Computed values

La3Fe2AlO9 (Cmmm)
functional: r2SCAN
density of states within about 0.4 eV of the Fermi energy: 0.241 states/eV per atom
spin polarisation of the electronic states near the Fermi level: -34.64 %
largest on-site spin moment: 3.496 Bohr magnetons

Sr3Ru2SnO9 (Cmmm), +0.75% biaxial strain in the (001) plane
functional: PBE
density of states within about 0.4 eV of the Fermi energy: 0.317 states/eV per atom
spin polarisation of the electronic states near the Fermi level: -22.89 %
largest on-site spin moment: 1.426 Bohr magnetons
mean in-plane stress σ∥ (positive = tensile): 2.515 GPa